First-principles data

With r2SCAN + SOC, we obtain for titanium niobium oxide (No. 8) (remark: The holes are so heavy that they may hop rather than move in bands, which the calculation assumes) a ratio of electrical conductivity to relaxation time along the highest-conductivity axis at 900 K without doping of 0.00020 ×10¹⁸ per Ω m s, a σ2/τ (undoped, 900 K) of 4.1e-05 ×10¹⁸ per Ω m s and a relaxation-time-normalized conductivity at 900 K (undoped, third-highest principal value) of 1.3e-05 ×10¹⁸ per Ω m s.

With r2SCAN + SOC, we obtain for indium monosulfide (No. 187) a σ/τ at zero doping and T = 600 K of 2.2e-05 ×10¹⁸ per Ω m s.